IrSi [P21/c], +1.2% biaxial strain in the (001) plane / r2SCAN+SOC / density of electronic states g(E) within roughly 0.2 eV on either side of the Fermi level: 0.084 states/eV per atom
Ga3PtY4 [Imm2] / r²SCAN / density of electronic states g(E) within roughly 0.2 eV on either side of the Fermi level: 0.613 states/eV per atom
MnPt5Zn4 [P4/mmm] / HSE06 / density of electronic states g(E) within roughly 0.2 eV on either side of the Fermi level: 0.175 states/eV per atom / near-E_F spin polarization: -0.98 % / largest atomic spin magnetic moment: 4.400 Bohr magnetons
KSe2Sm [R-3m] / PBEsol+SOC / density of electronic states g(E) within roughly 0.2 eV on either side of the Fermi level: 2.064 states/eV per atom / largest atomic spin magnetic moment: 5.154 Bohr magnetons / maximum magnitude of the site-projected orbital moment: 1.986 Bohr magnetons
CuLaPb [P63mc], -0.75% (10-10) biaxial strain / r2SCAN+SOC / density of electronic states g(E) within roughly 0.2 eV on either side of the Fermi level: 0.186 states/eV per atom
VCrB2 [Amm2], +2.25% biaxial strain in the (001) plane, other dimensions held / SCAN+rVV10 / density of electronic states g(E) within roughly 0.2 eV on either side of the Fermi level: 0.539 states/eV per atom / Fermi velocity averaged over the Fermi surface: 3.533 10⁵ m/s
C2W [R-3m] / r2SCAN+SOC / density of electronic states g(E) within roughly 0.2 eV on either side of the Fermi level: 0.275 states/eV per atom / Fermi velocity averaged over the Fermi surface: 8.861 10⁵ m/s
In4Y [P21/m] / optB86b-vdW / density of electronic states g(E) within roughly 0.2 eV on either side of the Fermi level: 0.420 states/eV per atom
ordered Cs0.5Rb1.5CuSn [Pm] / N12 / density of electronic states g(E) within roughly 0.2 eV on either side of the Fermi level: 0.718 states/eV per atom
Fe3Pt5CoNi [Pm] / PBEsol / density of electronic states g(E) within roughly 0.2 eV on either side of the Fermi level: 0.885 states/eV per atom / near-E_F spin polarization: -50.36 % / largest atomic spin magnetic moment: 2.942 Bohr magnetons
AuV [P4/mmm], under uniaxial strain of +1.5% in the [001] direction / rSCAN / density of electronic states g(E) within roughly 0.2 eV on either side of the Fermi level: 1.174 states/eV per atom / Fermi velocity averaged over the Fermi surface: 3.582 10⁵ m/s
GeLa2Ru4Sb3 [P-4m2] / PBEsol (remark: doubtful) / density of electronic states g(E) within roughly 0.2 eV on either side of the Fermi level: 0.756 states/eV per atom